Relaxed structures from a DFT study of P substituting for Co at the coincidence interface of Si-terminated CoSi2(111) with N-terminated wurtzite AlN(000-1)

They can include metastable forms and reference structures, such as a clean host or a free molecule. Learned potentials proposed many of the starting structures, and made any amorphous part.

A periodic cell (Al52Co35N52PSi72), relaxed in r2SCAN with the first 53 atoms held:
212
Lattice="11.2757 0 0 -5.6379 9.765 0 -1.1469 0.1713 22.6088" pbc="T T T"
Co 1.336 0.037 0.411
Co 5.09 0.062 0.425
Co 3.143 3.246 0.444
Co -0.554 3.274 0.433
Co -2.417 6.636 0.377
Co 5.113 6.554 0.401
Co 3.284 9.759 0.373
Co 6.971 3.286 0.582
Si -0.534 5.492 1.172
Si 3.195 5.456 1.185
Si 1.358 8.713 1.197
Si 5.07 2.213 1.343
Si 8.859 2.172 1.307
Si 6.989 5.485 1.274
Si 5.119 8.709 1.316
Si -2.42 8.757 1.317
Si 1.305 2.182 1.351
N 0.176 6.709 19.482
N 4.488 2.232 19.63
N 7.559 2.936 19.614
N -0.649 3.712 19.625
N 2.351 4.533 19.625
N 5.415 5.24 19.62
N -2.798 5.924 19.609
N 3.19 7.514 19.621
N -2.012 8.928 19.637
N 0.988 9.7 19.614
N 9.715 0.719 19.677
N 1.488 1.466 19.693
N -5.023 8.213 19.681
Al 6.229 1.706 20.177
Al 4.09 4 20.186
Al 7.144 4.7 20.184
Al -1.04 5.482 20.207
Al 1.856 6.281 20.202
Al -0.272 8.388 20.196
Al 3.259 0.918 20.273
Al -1.973 2.517 20.271
Al 1.117 3.248 20.291
Al 4.889 6.96 20.266
Al -3.301 7.631 20.295
Al 2.716 9.279 20.291
Al 0.179 0.21 20.4
Si 0.177 4.501 22.486
Si -5.459 7.832 22.547
Si 2.111 7.807 22.468
Si -1.71 7.852 22.473
Si -1.66 1.294 22.553
Si 2.057 1.276 22.568
Si 5.848 1.311 22.583
Si 3.943 4.515 22.59
Si -3.594 4.557 22.588
Co 0.189 6.721 22.59
Si 8.867 0.024 2.74
Si -2.412 6.564 2.738
Si 1.355 6.556 2.717
Si 5.101 6.555 2.75
Si 1.345 0.032 2.783
Si 5.101 0.044 2.768
Si -0.531 3.259 2.773
Si 3.212 3.254 2.8
Si 6.982 3.256 2.842
Co -0.507 5.466 3.424
Co 3.21 5.462 3.446
Co 6.978 5.46 3.501
Co 1.344 8.713 3.472
Co 1.334 2.167 3.632
Co 5.097 2.171 3.63
Co 8.88 2.155 3.584
Co -2.406 8.727 3.563
Co 5.086 8.731 3.565
Si -2.396 4.375 4.185
Si -4.302 7.63 4.248
Si 1.347 4.37 4.282
Si 5.085 4.378 4.275
Si -0.525 7.626 4.28
Si 3.208 7.622 4.301
Si -0.536 1.099 4.409
Si 3.22 1.101 4.435
Si 6.997 1.087 4.385
Si -0.498 5.467 5.712
Si 3.209 5.457 5.735
Si 6.974 5.475 5.742
Si -2.387 8.718 5.835
Si 1.355 8.709 5.787
Si 5.059 8.761 5.846
Si 8.904 2.132 5.855
Si 1.355 2.154 5.91
Si 5.116 2.15 5.892
Co -2.397 4.389 6.442
Co -4.318 7.664 6.51
Co 1.366 4.401 6.595
Co 5.095 4.4 6.607
Co -0.487 7.591 6.585
Co 3.18 7.608 6.605
Co 3.233 1.072 6.833
Co 7.072 1.069 6.832
Co -0.539 1.089 6.961
Si 7.026 3.311 7.097
Si -0.535 3.362 7.147
Si -2.442 6.533 7.12
Si 5.074 6.564 7.099
Si 3.212 3.277 7.256
Si -0.509 9.727 7.304
Si 1.327 6.513 7.398
Si -4.268 9.712 7.362
Si 3.222 9.601 7.593
Si -2.382 4.085 8.734
Si -4.397 7.238 8.706
Si 5.23 3.75 8.795
Si 1.427 4.364 8.848
Si -0.674 7.33 8.832
Si 3.215 7.258 8.832
Si 6.916 0.518 9.051
Si -0.711 0.824 9.171
Co 7.162 2.734 9.251
Co 5.119 5.93 9.251
Co -2.541 6.199 9.343
Co 3.392 2.627 9.429
Co -0.456 3.084 9.357
Co -1.085 9.54 9.486
Co 1.47 6.347 10.081
Si 7.025 4.884 10.189
Co 2.896 9.058 10.163
Si 5.431 1.797 10.334
Si -0.71 5.26 10.293
Si 8.992 2.151 10.353
Si 3.572 4.634 10.365
Si -2.835 8.122 10.362
Si 1.34 2.642 10.477
Si 0.578 8.44 10.514
Si 2.947 0.834 10.591
Si 4.864 7.628 10.575
P -5.012 9.476 10.583
N 6.028 1.774 12.133
N 9.188 2.401 12.144
N 7.056 4.792 12.06
N -1.04 5.396 12.121
N 1.109 3.131 12.224
N 3.967 4.157 12.154
N 1.896 6.237 12.232
N -3.172 7.798 12.177
N -0.118 8.484 12.225
N 0.213 0.204 12.288
N 4.931 7.116 12.297
N 2.744 9.269 12.268
N 3.167 0.948 12.373
Al 7.43 2.997 12.636
Al -2.81 5.969 12.603
Al -0.695 3.627 12.678
Al 5.335 5.321 12.718
Al 9.692 0.665 12.773
Al 4.376 2.349 12.794
Al 2.265 4.539 12.825
Al 0.219 6.698 12.766
Al 3.123 7.529 12.787
Al -1.864 8.997 12.832
Al 1.064 9.833 12.803
Al 1.466 1.438 12.949
Al -4.945 8.228 12.882
N -2.857 5.973 14.55
N 7.516 2.985 14.57
N -0.697 3.688 14.592
N 5.368 5.25 14.627
N 9.735 0.72 14.67
N 4.466 2.276 14.678
N 2.31 4.475 14.7
N 0.155 6.728 14.663
N 3.197 7.497 14.693
N -4.991 8.232 14.73
N -1.965 8.986 14.698
N 1.03 9.789 14.685
N 1.461 1.461 14.78
Al 6.218 1.767 15.249
Al -2.016 2.469 15.217
Al 7.112 4.739 15.195
Al -1.139 5.448 15.186
Al 1.901 6.243 15.246
Al 0.163 0.209 15.332
Al 3.215 0.973 15.3
Al 1.019 3.225 15.294
Al 4.059 4.019 15.275
Al 4.936 6.994 15.263
Al -3.257 7.706 15.266
Al -0.239 8.491 15.256
Al 2.772 9.256 15.256
N 6.231 1.736 17.143
N -1.995 2.468 17.123
N 7.121 4.723 17.106
N -1.13 5.445 17.076
N 1.918 6.24 17.121
N -0.264 8.485 17.126
N 2.77 9.255 17.149
N 0.171 0.21 17.206
N 3.208 0.961 17.182
N 1.045 3.222 17.174
N 4.077 3.996 17.161
N 4.946 6.99 17.155
N -3.288 7.705 17.152
Al 0.168 6.716 17.635
Al 4.495 2.233 17.742
Al 7.553 2.967 17.719
Al -0.69 3.715 17.733
Al 2.334 4.502 17.737
Al 5.394 5.244 17.728
Al -2.836 5.955 17.719
Al 3.202 7.501 17.728
Al -1.997 8.961 17.746
Al 1.028 9.73 17.723
Al 9.711 0.721 17.779
Al 1.471 1.466 17.793
Al -5.022 8.223 17.782

A periodic cell (Al52Co35N52PSi72), relaxed in r2SCAN with the first 53 atoms held:
212
Lattice="11.2757 0 0 -5.6379 9.765 0 -1.1469 0.1713 22.6088" pbc="T T T"
Co 1.336 0.037 0.411
Co 5.09 0.062 0.425
Co 3.143 3.246 0.444
Co -0.554 3.274 0.433
Co -2.417 6.636 0.377
Co 5.113 6.554 0.401
Co 3.284 9.759 0.373
Co 6.971 3.286 0.582
Si -0.534 5.492 1.172
Si 3.195 5.456 1.185
Si 1.358 8.713 1.197
Si 5.07 2.213 1.343
Si 8.859 2.172 1.307
Si 6.989 5.485 1.274
Si 5.119 8.709 1.316
Si -2.42 8.757 1.317
Si 1.305 2.182 1.351
N 0.176 6.709 19.482
N 4.488 2.232 19.63
N 7.559 2.936 19.614
N -0.649 3.712 19.625
N 2.351 4.533 19.625
N 5.415 5.24 19.62
N -2.798 5.924 19.609
N 3.19 7.514 19.621
N -2.012 8.928 19.637
N 0.988 9.7 19.614
N 9.715 0.719 19.677
N 1.488 1.466 19.693
N -5.023 8.213 19.681
Al 6.229 1.706 20.177
Al 4.09 4 20.186
Al 7.144 4.7 20.184
Al -1.04 5.482 20.207
Al 1.856 6.281 20.202
Al -0.272 8.388 20.196
Al 3.259 0.918 20.273
Al -1.973 2.517 20.271
Al 1.117 3.248 20.291
Al 4.889 6.96 20.266
Al -3.301 7.631 20.295
Al 2.716 9.279 20.291
Al 0.179 0.21 20.4
Si 0.177 4.501 22.486
Si -5.459 7.832 22.547
Si 2.111 7.807 22.468
Si -1.71 7.852 22.473
Si -1.66 1.294 22.553
Si 2.057 1.276 22.568
Si 5.848 1.311 22.583
Si 3.943 4.515 22.59
Si -3.594 4.557 22.588
Co 0.189 6.721 22.59
Si 8.87 0.022 2.746
Si -2.429 6.572 2.738
Si 1.348 6.559 2.704
Si 5.103 6.563 2.749
Si 5.088 0.041 2.771
Si -0.536 3.255 2.768
Si 3.203 3.255 2.796
Si 6.969 3.268 2.845
Si -4.304 9.784 2.781
Co -0.519 5.473 3.406
Co 3.207 5.477 3.432
Co 6.969 5.482 3.521
Co 1.343 8.709 3.475
Co 1.326 2.151 3.616
Co 5.074 2.172 3.628
Co 8.874 2.162 3.571
Co -2.424 8.723 3.575
Co 5.087 8.725 3.601
Si -2.406 4.382 4.171
Si 1.341 4.367 4.213
Si 6.991 1.093 4.349
Si 5.081 4.388 4.266
Si -4.311 7.648 4.344
Si -0.539 7.63 4.265
Si 3.211 7.627 4.321
Si -0.549 1.095 4.435
Si 3.194 1.085 4.454
Si -0.524 5.454 5.678
Si 3.21 5.456 5.709
Si 8.877 2.151 5.831
Si 6.945 5.515 5.773
Si 1.348 8.717 5.78
Si 1.322 2.067 5.903
Si 5.097 2.134 5.873
Si -2.437 8.704 5.85
Si 5.061 8.763 5.916
Co -2.418 4.406 6.42
Co 1.375 4.336 6.472
Co 5.065 4.411 6.591
Co -0.51 7.591 6.573
Co 3.151 7.591 6.656
Co -4.324 7.689 6.688
Co 7.049 1.094 6.761
Co 3.159 1.001 6.921
Co -0.595 1.11 6.946
Si 7.005 3.335 7.077
Si -0.55 3.374 7.102
Si -2.434 6.521 7.145
Si 1.303 6.47 7.128
Si 3.234 3.221 7.177
Si 5.057 6.571 7.174
Si -0.51 9.742 7.259
Si 3.187 9.626 7.575
Si -4.367 9.725 7.775
Si 5.178 3.743 8.746
Si 1.466 3.905 8.653
Si -2.438 4.154 8.72
Si -0.783 7.52 8.861
Si 6.918 0.616 8.984
Si 3.047 7.245 8.966
Si -4.565 7.359 8.954
Si -0.803 0.756 9.207
Co 7.114 2.814 9.236
Co -0.561 3.051 9.279
Co 4.975 5.884 9.288
Co 3.367 2.493 9.354
Co -2.561 6.287 9.368
Co -1.085 9.784 9.395
P 1.702 5.647 10.013
Co 2.892 9.226 10.128
Si 6.964 4.93 10.183
Si 8.918 2.136 10.346
Si -0.76 5.221 10.283
Co -4.856 9.48 10.287
Si 5.467 1.842 10.36
Si 1.155 2.347 10.443
Si 0.524 8.57 10.434
Si 3.626 4.392 10.465
Si 4.854 7.745 10.522
Si -2.918 8.163 10.468
Si 2.883 0.752 10.617
N 7.056 4.81 12.049
N 6.041 1.771 12.132
N 9.17 2.41 12.13
N -1.015 5.398 12.095
N 1.08 3.058 12.164
N 3.996 4.076 12.211
N 4.946 7.143 12.229
N -3.115 7.776 12.245
N -0.089 8.482 12.174
N 2.782 9.274 12.24
N 0.225 0.195 12.313
N 3.188 0.944 12.385
Al 7.435 3.01 12.65
Al -2.793 5.961 12.641
Al -0.689 3.608 12.672
Al 5.33 5.344 12.712
N 1.951 6.242 12.696
Al 9.75 0.664 12.756
Al 0.232 6.714 12.82
Al -4.928 8.277 12.824
Al 1.105 9.815 12.796
Al 4.397 2.301 12.856
Al 2.262 4.471 12.858
Al 3.182 7.56 12.861
Al -1.831 9 12.86
Al 1.456 1.384 12.959
N 7.518 2.986 14.576
N -0.686 3.691 14.587
N 5.365 5.254 14.623
N -2.853 5.951 14.568
N 9.74 0.737 14.672
N 4.495 2.253 14.717
N 2.328 4.392 14.735
N 0.097 6.75 14.705
N -4.968 8.218 14.711
N -1.947 8.994 14.719
N 1.048 9.777 14.68
N 1.476 1.45 14.798
N 3.271 7.555 14.755
Al 1.923 6.24 15.083
Al -2.005 2.473 15.215
Al 7.106 4.736 15.202
Al -1.14 5.442 15.21
Al 0.171 0.193 15.308
Al 3.219 0.969 15.32
Al 6.239 1.751 15.262
Al 1.023 3.199 15.315
Al 4.071 4.003 15.29
Al 4.973 7.005 15.283
Al -3.247 7.703 15.255
Al -0.233 8.498 15.287
Al 2.797 9.277 15.282
N -1.991 2.47 17.126
N 7.123 4.719 17.112
N -1.128 5.437 17.095
N 1.926 6.236 17.059
N -0.255 8.491 17.15
N 0.174 0.203 17.2
N 3.213 0.958 17.2
N 6.241 1.732 17.154
N 1.041 3.213 17.192
N 4.089 3.992 17.175
N 4.963 6.985 17.174
N -3.279 7.702 17.152
N 2.774 9.264 17.17
Al 0.191 6.709 17.614
Al 4.501 2.23 17.742
Al 7.56 2.966 17.718
Al -0.687 3.712 17.736
Al 2.334 4.513 17.711
Al 5.399 5.241 17.732
Al -2.832 5.954 17.717
Al 3.2 7.49 17.698
Al -1.991 8.957 17.746
Al 1.036 9.73 17.731
Al 9.721 0.721 17.774
Al 1.472 1.46 17.788
Al -5.014 8.222 17.778

A slab (Al52Co35N52PSi72, net moment 8 μB), relaxed in r2SCAN with the first 53 atoms held:
212
Lattice="11.2757 0 0 -5.6379 9.765 0 0 0 33.66" pbc="T T F"
N 0.176 6.709 13.651
N 9.715 0.719 13.846
N 4.488 2.232 13.799
N 7.559 2.936 13.782
N -0.649 3.712 13.794
N 2.351 4.533 13.793
N 5.415 5.24 13.789
N -2.798 5.924 13.778
N 3.19 7.514 13.79
N 6.253 8.213 13.85
N -2.012 8.928 13.806
N 0.988 9.7 13.783
N 1.488 1.466 13.862
Al 6.229 1.706 14.346
Al 3.259 0.918 14.441
Al 9.303 2.517 14.44
Al 4.09 4 14.354
Al 7.144 4.7 14.353
Al -1.04 5.482 14.376
Al 1.856 6.281 14.371
Al 4.889 6.96 14.434
Al -0.272 8.388 14.364
Al 1.117 3.248 14.46
Al -3.301 7.631 14.463
Al 2.716 9.279 14.459
Al 0.179 0.21 14.569
Si 2.111 7.807 16.637
Si -1.71 7.852 16.642
Si 2.057 1.276 16.737
Si 9.616 1.294 16.721
Si 0.177 4.501 16.654
Si 5.817 7.832 16.716
Si 5.848 1.311 16.752
Si 3.943 4.515 16.758
Si 7.682 4.557 16.756
Co 0.189 6.721 16.759
Co 0.189 0.208 17.189
Co 3.943 0.233 17.203
Co 7.775 0.165 17.151
Co -1.701 3.445 17.211
Co 1.996 3.418 17.222
Co 3.966 6.725 17.178
Co -3.564 6.808 17.154
Co 5.824 3.458 17.36
Si -1.681 5.663 17.95
Si 2.048 5.628 17.963
Si 0.211 8.884 17.974
Si 7.712 2.344 18.084
Si 0.158 2.354 18.128
Si 3.924 2.384 18.12
Si 5.842 5.656 18.052
Si -3.567 8.929 18.094
Si 3.972 8.88 18.094
N 3.216 0.968 6.537
N 9.28 2.467 6.501
N 4.081 3.968 6.55
N -1.122 5.465 6.548
N 4.951 6.968 6.501
N -0.26 8.471 6.538
N 0.175 0.207 6.617
N 6.244 1.714 6.627
N 1.04 3.209 6.616
N 7.111 4.719 6.626
N 1.91 6.225 6.622
N -3.29 7.731 6.614
N 2.782 9.23 6.614
Al 9.705 0.783 6.947
Al 4.462 2.233 6.927
Al -0.749 3.721 6.897
Al 5.327 5.244 6.912
Al 0.121 6.737 6.909
Al 3.281 7.458 6.939
Al 6.202 8.173 6.949
Al -1.95 9.019 6.909
Al 1.001 9.681 6.95
Al 1.532 1.44 6.964
Al 7.609 2.946 6.953
Al 2.391 4.451 6.957
Al -2.806 5.96 6.951
N 9.731 0.691 8.894
N 1.466 1.464 8.904
N 4.523 2.202 8.908
N 7.544 2.968 8.904
N -0.668 3.696 8.882
N 2.339 4.465 8.896
N 5.394 5.22 8.902
N -2.875 5.973 8.891
N 0.197 6.717 8.888
N 3.206 7.483 8.887
N 6.259 8.24 8.896
N -2.011 8.961 8.888
N 1.062 9.745 8.892
Al -1.113 5.453 9.343
Al -0.262 8.475 9.348
Al 0.181 0.21 9.448
Al 3.212 0.951 9.394
Al 6.247 1.719 9.431
Al 9.299 2.458 9.382
Al 1.045 3.213 9.432
Al 4.093 3.964 9.384
Al 7.111 4.718 9.427
Al 1.918 6.223 9.403
Al 4.954 6.976 9.384
Al -3.296 7.723 9.428
Al 2.784 9.229 9.428
N 3.204 0.952 11.349
N 9.299 2.456 11.333
N 4.084 3.975 11.339
N -1.12 5.448 11.282
N 1.931 6.23 11.313
N 4.948 6.987 11.337
N -0.27 8.48 11.29
N 2.778 9.241 11.349
N 0.181 0.21 11.376
N 6.243 1.71 11.357
N 1.065 3.21 11.358
N 7.126 4.71 11.352
N -3.302 7.707 11.354
Al 0.175 6.718 11.764
Al 9.723 0.715 11.907
Al 1.483 1.459 11.916
Al 4.498 2.216 11.862
Al 7.564 2.951 11.859
Al -0.674 3.714 11.854
Al 2.351 4.488 11.864
Al 5.39 5.232 11.856
Al -2.831 5.955 11.854
Al 3.212 7.489 11.862
Al 6.249 8.222 11.91
Al -1.998 8.958 11.861
Al 1.026 9.71 11.857
Si 7.716 0.204 19.548
Si -3.573 6.733 19.539
Si 0.189 6.722 19.487
Si 3.956 6.718 19.545
Si 0.187 0.207 19.579
Si 3.944 0.22 19.566
Si -1.701 3.457 19.563
Si 2.056 3.457 19.577
Si 5.826 3.465 19.632
Co -1.671 5.649 20.223
Co 2.049 5.65 20.233
Co 0.192 8.868 20.234
Co 5.833 5.648 20.334
Co -3.567 8.893 20.339
Co 3.946 8.884 20.337
Co 0.18 2.376 20.361
Co 3.937 2.378 20.372
Co 7.711 2.365 20.351
Si 2.062 1.291 21.117
Si 5.827 1.268 21.089
Si 9.585 1.285 21.116
Si 0.187 4.559 21.078
Si 3.931 4.569 21.081
Si 7.729 4.561 21.074
Si -1.683 7.801 21.076
Si 2.065 7.801 21.081
Si 5.83 7.808 21.105
Si 7.71 2.377 22.649
Si -1.683 5.641 22.551
Si 2.066 5.641 22.557
Si 5.83 5.639 22.639
Si -3.561 8.89 22.646
Si 0.194 8.884 22.559
Si 3.947 8.886 22.644
Si 0.19 2.386 22.659
Si 3.949 2.381 22.663
Co 2.071 1.297 23.415
Co 5.83 1.273 23.399
Co 9.586 1.291 23.413
Co 0.19 4.572 23.366
Co 3.934 4.566 23.393
Co 7.727 4.56 23.386
Co -1.671 7.797 23.364
Co 2.057 7.797 23.369
Co 5.832 7.805 23.404
Si -1.679 3.462 24.148
Si 5.832 3.466 24.144
Si -3.563 6.729 24.147
Si 3.952 6.732 24.149
Si 0.192 0.208 24.162
Si 3.944 0.203 24.152
Si 7.716 0.203 24.155
Si 2.063 3.467 24.151
Si 0.193 6.723 24.172
Si 0.193 4.569 25.625
Si -1.671 7.798 25.623
Si 2.06 7.799 25.626
Si 2.097 1.31 25.719
Si 5.832 1.321 25.701
Si 9.566 1.308 25.717
Si 3.974 4.541 25.697
Si 7.688 4.538 25.692
Si 5.832 7.779 25.712
Co 0.195 0.211 26.44
Co -1.66 3.537 26.45
Co 5.832 3.467 26.428
Co -3.489 6.707 26.449
Co 4.001 0.153 26.454
Co 7.661 0.153 26.458
Co 2.047 3.539 26.453
Co 3.879 6.71 26.452
Si 0.192 2.364 27.077
Si 3.92 2.364 27.089
Si 7.744 2.364 27.091
Si -1.546 5.716 27.13
Si 1.928 5.721 27.13
Si 5.834 5.674 27.088
Si 0.193 8.719 27.128
Si -3.58 8.897 27.076
Si 3.969 8.9 27.081
P 0.191 6.718 28.31

A slab (Al52Co35N52PSi72, net moment 8 μB), relaxed in r2SCAN with the first 53 atoms held:
212
Lattice="11.2757 0 0 -5.6379 9.765 0 0 0 33.66" pbc="T T F"
N 0.176 6.709 13.651
N 9.715 0.719 13.846
N 4.488 2.232 13.799
N 7.559 2.936 13.782
N -0.649 3.712 13.794
N 2.351 4.533 13.793
N 5.415 5.24 13.789
N -2.798 5.924 13.778
N 3.19 7.514 13.79
N 6.253 8.213 13.85
N -2.012 8.928 13.806
N 0.988 9.7 13.783
N 1.488 1.466 13.862
Al 6.229 1.706 14.346
Al 3.259 0.918 14.441
Al 9.303 2.517 14.44
Al 4.09 4 14.354
Al 7.144 4.7 14.353
Al -1.04 5.482 14.376
Al 1.856 6.281 14.371
Al 4.889 6.96 14.434
Al -0.272 8.388 14.364
Al 1.117 3.248 14.46
Al -3.301 7.631 14.463
Al 2.716 9.279 14.459
Al 0.179 0.21 14.569
Si 2.111 7.807 16.637
Si -1.71 7.852 16.642
Si 2.057 1.276 16.737
Si 9.616 1.294 16.721
Si 0.177 4.501 16.654
Si 5.817 7.832 16.716
Si 5.848 1.311 16.752
Si 3.943 4.515 16.758
Si 7.682 4.557 16.756
Co 0.189 6.721 16.759
Co 0.189 0.208 17.189
Co 3.943 0.233 17.203
Co 7.775 0.165 17.151
Co -1.701 3.445 17.211
Co 1.996 3.418 17.222
Co 3.966 6.725 17.178
Co -3.564 6.808 17.154
Co 5.824 3.458 17.36
Si -1.681 5.663 17.95
Si 2.048 5.628 17.963
Si 0.211 8.884 17.974
Si 7.712 2.344 18.084
Si 0.158 2.354 18.128
Si 3.924 2.384 18.12
Si 5.842 5.656 18.052
Si -3.567 8.929 18.094
Si 3.972 8.88 18.094
N 3.216 0.968 6.536
N 9.28 2.467 6.501
N -1.122 5.465 6.548
N 4.951 6.968 6.501
N -0.26 8.471 6.538
N 0.175 0.207 6.617
N 6.244 1.714 6.627
N 1.04 3.209 6.616
N 4.081 3.968 6.551
N 7.111 4.72 6.625
N 1.91 6.225 6.621
N -3.29 7.731 6.614
N 2.782 9.23 6.613
Al 9.705 0.783 6.947
Al 4.462 2.233 6.927
Al -0.749 3.721 6.897
Al 5.327 5.244 6.912
Al 0.121 6.737 6.909
Al 3.281 7.458 6.939
Al 6.202 8.173 6.949
Al -1.95 9.019 6.908
Al 1.001 9.681 6.95
Al 1.533 1.44 6.964
Al 7.609 2.947 6.953
Al 2.391 4.451 6.957
Al -2.806 5.96 6.951
N 9.731 0.691 8.894
N 1.466 1.464 8.904
N 4.523 2.202 8.908
N 7.544 2.968 8.904
N -0.668 3.696 8.882
N 2.34 4.465 8.896
N 5.394 5.22 8.902
N -2.875 5.972 8.891
N 0.197 6.716 8.888
N 3.206 7.483 8.887
N 6.26 8.24 8.895
N -2.011 8.961 8.887
N 1.062 9.745 8.892
Al -1.113 5.454 9.343
Al -0.262 8.475 9.348
Al 0.181 0.21 9.448
Al 3.212 0.951 9.394
Al 6.247 1.719 9.431
Al 9.299 2.458 9.382
Al 1.045 3.213 9.432
Al 4.093 3.964 9.385
Al 7.111 4.718 9.427
Al 1.918 6.223 9.403
Al 4.954 6.976 9.384
Al -3.296 7.723 9.428
Al 2.784 9.229 9.428
N 3.204 0.952 11.349
N 9.299 2.456 11.332
N 4.084 3.975 11.339
N -1.12 5.448 11.282
N 1.931 6.23 11.312
N 4.948 6.987 11.336
N -0.27 8.48 11.29
N 2.778 9.241 11.349
N 0.181 0.21 11.376
N 6.243 1.71 11.357
N 1.065 3.21 11.358
N 7.126 4.71 11.352
N -3.302 7.707 11.353
Al 0.175 6.718 11.764
Al 9.723 0.715 11.907
Al 1.483 1.459 11.916
Al 4.498 2.216 11.862
Al 7.564 2.951 11.859
Al -0.674 3.714 11.855
Al 2.351 4.488 11.864
Al 5.39 5.232 11.856
Al -2.831 5.955 11.854
Al 3.212 7.489 11.862
Al 6.249 8.222 11.909
Al -1.998 8.958 11.861
Al 1.026 9.711 11.857
Si 7.712 0.2 19.55
Si -3.568 6.733 19.541
Si 0.188 6.722 19.49
Si 3.949 6.717 19.545
Si 0.186 0.207 19.584
Si 3.947 0.215 19.567
Si -1.698 3.463 19.565
Si 2.053 3.462 19.578
Si 5.824 3.465 19.633
Co -1.666 5.653 20.231
Co 2.044 5.653 20.239
Co 0.192 8.863 20.241
Co 7.714 2.364 20.341
Co 5.832 5.652 20.324
Co -3.562 8.889 20.346
Co 3.941 8.881 20.344
Co 0.179 2.382 20.368
Co 3.933 2.376 20.362
Si 2.062 1.291 21.117
Si 5.826 1.272 21.087
Si 9.583 1.285 21.116
Si 0.186 4.557 21.116
Si 3.934 4.567 21.081
Si 7.725 4.56 21.074
Si -1.685 7.803 21.113
Si 2.065 7.802 21.119
Si 5.831 7.808 21.105
Si 7.704 2.382 22.637
Si -1.694 5.638 22.554
Si 2.07 5.637 22.559
Si 5.827 5.637 22.626
Si 0.19 8.895 22.561
Si 0.187 2.4 22.671
Si 3.949 2.384 22.651
Si -3.555 8.886 22.656
Si 3.933 8.883 22.656
Co 2.073 1.301 23.409
Co 5.828 1.276 23.386
Co 9.578 1.298 23.407
Co 0.189 4.591 23.432
Co 3.931 4.567 23.381
Co 7.724 4.563 23.375
Co -1.659 7.79 23.43
Co 2.038 7.79 23.435
Co 5.829 7.8 23.398
Si 5.829 3.469 24.135
Si 0.19 6.724 24.079
Si 0.19 0.21 24.163
Si 3.947 0.219 24.173
Si 7.708 0.217 24.176
Si -1.695 3.462 24.17
Si 2.075 3.466 24.173
Si -3.574 6.72 24.169
Si 3.958 6.722 24.171
Si 2.084 1.309 25.71
Si 5.827 1.314 25.668
Si 9.568 1.308 25.709
Si 0.189 4.495 25.683
Si 3.962 4.547 25.664
Si 7.692 4.546 25.66
Si -1.744 7.839 25.68
Si 2.122 7.839 25.684
Si 5.827 7.79 25.703
Co 5.827 3.469 26.424
Co 0.189 0.213 26.453
Co 3.956 0.177 26.478
Co 7.698 0.178 26.482
Co -1.665 3.494 26.475
Co 2.042 3.495 26.478
Co -3.535 6.734 26.475
Co 3.914 6.734 26.477
P 0.189 6.723 26.904
Si 0.188 2.335 27.1
Si 3.945 2.381 27.096
Si 7.71 2.382 27.098
Si 5.827 5.642 27.096
Si -3.612 8.916 27.1
Si 3.991 8.916 27.102
Si -1.851 5.546 27.267
Si 2.227 5.548 27.268
Si 0.188 9.075 27.27
